Computed values

| formula | symmetry | system | functional | remark | residual resistivity in the dilute limit [μΩ cm per at.%] |
|---|---|---|---|---|---|
| CoSi2 | Fm-3m | added Ar atom, in a Co site, the original Co pushed off it | PBEsol + defect scattering theory | not checked against measurements; less reliable, as a host atom has left its site; probably only metastable against splitting into two defects | 25.3 |